DFT results

bond-breaking step HCOOH* → HCO* + OH* on Ru(0001) with a pre-adsorbed (Cp) layer of 1.3 nm⁻², 1.59 nm² surface supercell
functional: optB88-vdW//rev-vdW-DF2
remark: not checked against measurements; an adsorbed state may be short-lived
Δ_rE for separately adsorbed species: -0.53 eV

reaction Si2H6* + Cl* → SiH3SiH2* + HCl* on Si-terminated NiSi2(111) precovered with 8.7 Cl per nm², 1.15 nm² surface supercell
functional: optB88-vdW//rev-vdW-DF2
remark: not checked against measurements; the surface itself rearranges; the layer rearranges into a higher form than its reference, and a lower one may exist
Δ_rE for separately adsorbed species: 0.69 eV

amorphous SiO2 with a surface OH concentration of 4.1 per nm², reaction O-H* + O-POCl2* → (O)2POCl* + HCl (later ligand exchange; following O-H* + POCl3 → O-POCl2* + HCl; the grafted P is bonded to one O of the surface), surface cell area 1.45 nm²
functional: HSE06-D3(BJ)//r2SCAN+rVV10
remark: not checked against measurements; one patch of a glass that a learned potential made
reaction energy to the separated products: 0.31 eV
ΔE_r at the best site identified, products at infinite separation: 0.20 eV
surface reaction energy excluding product desorption: 0.04 eV
energy cost of desorbing the gaseous product from the surface: 0.27 eV

otherwise clean Ge(001)-(2×1) surface, reaction SiHCl2* → SiHCl* + Cl* (decomposition of an adsorbed fragment; the group's Cl moves to a surface Ge atom that is bonded to its site, and its Si atom bonds to a surface Ge atom that is bonded to its site) at neighbouring atoms of two dimers in one row (Ge-SiHCl2 and Ge-H), surface cell area 2.56 nm²
functional: rev-vdW-DF2//r2SCAN+rVV10
remark: not checked against measurements; the reference surface relaxed to a lower form
E_rxn to the product, at the best site located: 0.43 eV

*Hf(NH)Cl2 → *Hf(NH)Cl + *Cl on the Hf/N-terminated HfN(100) facet
functional: rev-vdW-DF2
remark: this method puts whole depositions too far uphill
Δ_rE for separately adsorbed species: -0.03 eV

amorphous AlOF, ligand transfer F* + Ga(CH3)3 → CH3* + GaF(CH3)2, which hands CH3 to a top Al atom (originally bonded to 4 F and 2 O), 1.39 nm² cell
functional: rev-vdW-DF2//r2SCAN+rVV10
remark: not checked against measurements; one site of one small amorphous model; the ligand ends on another atom; the starting site has a lower form
E(separated products) − E(most strongly bound state found): 2.34 eV

reaction H2* → 2 H* on Si-terminated C54-TiSi2(111) precovered with 17.6 H per nm², 1.36 nm² surface supercell
functional: r2SCAN+rVV10//rev-vdW-DF2
remark: not checked against measurements; the surface itself rearranges; the layer has a lower arrangement that the search missed; the search may have missed a lower arrangement of the layer; may include a further rebuilding of the surface
Δ_rE for separately adsorbed species: -0.53 eV

Si(110) with a monolayer of H (one on each outermost Si atom), etch step (*Si)(*SiH)SiBr2 → the surface without it + SiBr2(g) (SiBr2 leaving; once the site has reacted with 1 HBr), 1.25 nm² supercell
functional: rev-vdW-DF2//r2SCAN+rVV10
remark: r2SCAN+rVV10 missed its lab check on desorption
reaction energy to separated products: 0.98 eV
energy required to desorb the volatile reaction product: 0.48 eV